Computed values

ilmenite-type zinc metatitanate [R-3, rhombohedral] was studied in PBEsol+DMFT, where its largest lasting magnetic moment of any d shell in the paramagnetic regime equals 0.037 Bohr magnetons and its largest instantaneous d-shell magnetic moment equals 1.173 Bohr magnetons. Fe₂CoIr₆ [P-31m, trigonal] (+3% (0001) biaxial strain) was studied in PBEsol+DMFT, where its largest lasting magnetic moment of any d shell in the paramagnetic regime equals 2.125 Bohr magnetons and its largest instantaneous d-shell magnetic moment equals 2.546 Bohr magnetons. Within PBEsol+DMFT, Mo3S2Se3Te [Cm] is found to have a largest lasting magnetic moment of any d shell in the paramagnetic regime of 0.070 Bohr magnetons and a largest instantaneous d-shell magnetic moment of 1.757 Bohr magnetons. Pd2Au [I4/mmm] was studied in PBEsol+DMFT, where its largest lasting magnetic moment of any d shell in the paramagnetic regime equals 0.094 Bohr magnetons, its largest instantaneous d-shell magnetic moment equals 0.682 Bohr magnetons and its QP mass enhancement equals 1.171. HfRhCo₄ [F-43m, cubic] (using the NbRhCo₄ cell parameters) was studied in PBEsol+DMFT, where its largest lasting magnetic moment of any d shell in the paramagnetic regime equals 0.633 Bohr magnetons, its largest instantaneous d-shell magnetic moment equals 1.548 Bohr magnetons and its QP mass enhancement equals 1.894. MoMnIrNi [Pmmm, orthorhombic] was studied in PBEsol+DMFT, where its largest lasting magnetic moment of any d shell in the paramagnetic regime equals 1.807 Bohr magnetons, its largest instantaneous d-shell magnetic moment equals 2.635 Bohr magnetons and its QP mass enhancement equals 2.950. TaFePtPd [I-4m2] (-2% biaxial strain in the (001) plane) was studied in PBEsol+DMFT, where its largest lasting magnetic moment of any d shell in the paramagnetic regime equals 1.935 Bohr magnetons, its largest instantaneous d-shell magnetic moment equals 2.360 Bohr magnetons and its QP mass enhancement equals 3.696. Within PBEsol+DMFT, TiCl2 [R3m] is found to have a largest lasting magnetic moment of any d shell in the paramagnetic regime of 0.061 Bohr magnetons and a largest instantaneous d-shell magnetic moment of 1.549 Bohr magnetons.